Computed values

Formula; Symmetry; observed; Method; Remark; Formation energy [eV per atom]
ordered Sc₀.₇₅In₀.₂₅N; I4/mmm, #139; -; LDA; doubtful: it includes the strain energy of another functional's geometry; -1.7
TiSnSe₄; C2/m, #12; -; rVV10; -; -0.6
SrPdZn; Pnma, #62; -; r2SCAN+D3(BJ); -; -0.6
Ba2BiNbO6; C2/m; -; mBEEF; doubtful: it includes the strain energy of another functional's geometry; -2.7
W2IrRh; P4/mmm; -; r2SCAN+SOC; doubtful: it includes the strain energy of another functional's geometry; -0.2
CrPt₃; P6₃/mmc, #194; -; r²SCAN; -; -0.3
Nb₃W₆Ta₂Mo; Immm, #71; -; r²SCAN; -; -0.1
SrCaTe4; P4/nbm; -; TPSS; doubtful: it includes the strain energy of another functional's geometry; -1.2
MgCu5; R32; -; BEEF-vdW; doubtful: it includes the strain energy of another functional's geometry; 0.0
Ni₄In₂Sn₅Bi; P-42m, #111; -; r2SCAN+rVV10; -; -0.1
ordered Sn₀.₅Ge₀.₅Te; R3m, #160; -; LDA; doubtful: it includes the strain energy of another functional's geometry; -0.1
Sn2PbSi3C4Ge2; P1; -; MS2; doubtful: it includes the strain energy of another functional's geometry; 0.6
Hf₃Co; Cmcm, #63; -; r²SCAN; -; -0.2
PdCu3Au; Cm; -; GGA-PBEsol; -; -0.1
SnSi₇GeC; Cm, #8; -; HSE; -; 0.2
NiSn₂; Pnma, #62; -; HSE; doubtful: it includes the strain energy of another functional's geometry; -0.1
Ga₄N₃P; R3m, #160; -; r2SCAN+SOC; doubtful: it includes the strain energy of another functional's geometry; -0.4
Sr₃Mg₂Zn₇; C2/m, #12; -; r²SCAN; -; -0.2
GaB4AsP3Sb; P1; -; r²SCAN; -; -0.2
ScIrGa; Pnma, #62; -; r2SCAN+rVV10; doubtful: it includes the strain energy of another functional's geometry; -1.0
YAlO3; Imma; YAlO3 (perovskite, Pnma): formation enthalpy -1813.4 kJ/mol, or -3.7589 eV/atom (298 K); GGA-PBEsol; -; -3.4
CuCrS2; R3m; -; SevenNet-l3i5 (machine-learned potential); -; -0.5
Tl₂Pd₃Se₄; Fmmm, #69; -; LAK; doubtful: it includes the strain energy of another functional's geometry; -0.4
Au₃GeSb; P-1, #2; -; MACE-MPA-0 (machine-learned potential); doubtful; 0.0
strontium telluride; P6₃/mmc, #194; -; r²SCAN; -; -2.0
lanthanum tantalate; P2/c, #13; -; LAK; doubtful: it includes the strain energy of another functional's geometry; -3.6
MgNiSn2; Cmmm; -; MACE-MPA-0 (machine-learned potential); -; -0.2
LaFeCoB2; I-4m2; -; TM; doubtful: it includes the strain energy of another functional's geometry; -0.4
Ti5As2S; Pbam; -; r2SCAN+rVV10; doubtful: it includes the strain energy of another functional's geometry; -1.1
SrIrCoB₂; I-4m2, #119; -; r²SCAN; -; -0.5
AgBi₂S₃F; P2₁/m, #11; -; HSE; doubtful: it relaxed to a cell whose proportions differ from the given one's by over 8%; -0.7
CoOsF₆; R-3, #148; -; GGA-PBEsol; -; -1.6